Computed values

When Ag1 Br6 Cu1 Ir1 (#146) ((0001) plane strained biaxially by +1.2%) is calculated with rVV10 (remark: doubtful: the smearing may have much effect on the result), the spin polarisation of the electronic states near the Fermi level is -38.25 % and the largest local magnetic moment (spin contribution) is 0.291 μ_B.
We ran PBEsol on Ce1 In2 Li4 Y1 (#123) and found that its spin polarisation of the electronic states near the Fermi level is 80.03 %.